Computed values

Task: estimate the r2SCAN+rVV10 result for the reaction [C2H5S]* + HfCl4 → Cl* + [C2H5S]HfCl3* at a full inhibitor layer of diethyl sulfide (bound by Et2S → C2H5S* + C2H5*; 2.7 per nm²) on clean tungsten (110) surface (1.48 nm² cell) (remark: not checked against measurements; the top may be a constrained point on the way into the layer).
Answer: TS energy relative to separated reactants -0.40 eV

Task: estimate the RPBE//r2SCAN+rVV10 result for the reaction Co(CO)3(NO) → Co(CO)3* + NO* on clean (100)-oriented TiN surface (1.16 nm² cell) (remark: r2SCAN+rVV10 missed its lab check on barriers; the saddle may be that of another motion).
Answer: TS energy relative to separated reactants 0.69 eV

Task: estimate the ωB97M-V//r2SCAN+rVV10 result for the reaction O-H* + HfCl4 → O-HfCl3* + HCl at a full inhibitor layer of (tert-butyl)(dimethylamino)dimethylsilane (bound by SiMe2(tBu)(NMe2) + H* → SiC6H15* + C2H7N; 2.1 per nm²) on amorphous SiO2 with 4.1 OH per nm² (1.45 nm² cell) (remark: not checked against measurements; one patch of a glass that a learned potential made; the slab has a lower form).
Answer: TS energy relative to separated reactants -0.02 eV, energy barrier with respect to the adsorbed state 0.93 eV, ΔETS, inhibited minus uninhibited surface, each at its best site 0.69 eV, energy of the adsorbed products relative to the separated reactants -0.33 eV and energy of the separated products relative to the separated reactants -0.09 eV

Q: What does HSE06-D3(BJ)//r2SCAN+rVV10 give for the reaction O-H* + MoO2Cl2 → O-MoO2Cl* + HCl at a full inhibitor layer of acetic acid (bound by AcOH + OH* → C2H3O2* + H2O; 4.1 per nm²), less one molecule per cell, on amorphous MoO3 with 4.1 OH per nm² (a model of molybdenum's native oxide) (1.46 nm² cell) (remark: not checked against measurements; a structure isn't fully relaxed; from a constrained structure, not a true saddle; one patch of a glass that a learned potential made; the reference layer relaxed to a lower form)?
A: The TS energy relative to separated reactants is -0.36 eV, the energy barrier with respect to the adsorbed state is 0.32 eV and the ΔETS, inhibited minus uninhibited surface, each at its best site is -0.62 eV.